According to WC, HfGeO4 in Cmmm has a direction-averaged hole mass m_h (harmonic mean) of 1.810 m_0.
At the DFT (PBEsol) level, Sn₃Ag₁₂Sb in Pmm2 (under uniaxial strain of +1.6% in the [001] direction, other dimensions fixed) shows a density of states within about 0.4 eV of the Fermi energy of 0.264 states/eV per atom, an energy relative to the unstrained structure of 1.741 meV/atom and a σ_uniaxial (tensile > 0) of 1.871 GPa.
At the HSEsol level, rutile TiO2 in P42/mnm (+2.4% uniaxial strain along [001]) shows a calculated bandgap of 3.2 eV. In experiments on unstrained TiO2 (rutile, P42/mnm), the band gap is 3.0 eV (direct).
According to B3LYP, vacancy-ordered double perovskite PdCs₂I₆ has a calculated bandgap of 0.9 eV.
At the DFT (PBEsol) level, a 2D slab of FeOCl (remark: not the ground state) shows a ΔH_f of -1.0 eV/atom.
According to PBE+D3(BJ), AgLiF₄ in P2₁/c (under uniaxial strain of +4.5% in the [100] direction) has a calculated bandgap of 1.6 eV.
At the DFT (LDA) level, SiC in Imm2 shows a ΔH_f of 0.5 eV/atom. In the lab, SiC (phase not stated) shows a formation enthalpy of -65.3 kJ/mol (298 K).
At the DFT (LDA) level, PdCo₂ in P3̄m1 (under uniaxial strain of +0.75% in the [0001] direction) shows a total magnetic moment per atom of 1.2 μB/atom.
According to revPBE, PdBeF₆ in R3̄ (ε_biax = -2.4% in the (0001) plane) has a calculated bandgap of 1.6 eV.
At the WC level, wurtzite BAs in P6₃mc (ε_biax = -2% in the (0001) plane) shows an energy relative to the unstrained structure of 14.53 meV/atom and an average in-plane normal stress (+ tensile, − compressive) of -8.499 GPa.
At the DFT (r2SCAN) level, FeSeO₄ in Cmcm shows a total magnetic moment per atom of 0.0 μB/atom.
At the GLLB-SC level, BiLiCs₂Br₆ in Fm3̄m (under uniaxial strain of -1% in the [111] direction) (remark: doubtful) shows a m_e* of 0.56 m_0.
At the DFT (PBEsol) level, GaInAsN in I2₁2₁2₁ shows a volume of 18 Å³ per atom.
According to PBE+U, Mo₂CrAgO₈ in C2/c has a highest spin moment of any atom of 2.910 μ_B.
According to BLYP, ordered In₀.₅Ga₀.₅N in P3m1 has a G_VRH of 69.27 GPa, a VRH-averaged elastic modulus E of 174.1 GPa, a single-crystal elastic constant C11 of 213.5 GPa, a single-crystal elastic constant C12 of 77.15 GPa, a single-crystal elastic constant C13 of 60.59 GPa and a single-crystal elastic constant C33 of 251.7 GPa.
According to DFT (PBEsol), Li₂Br₃ in R3̄c (P = 2 GPa) has a dilatation ΔV/V of -6.770 %.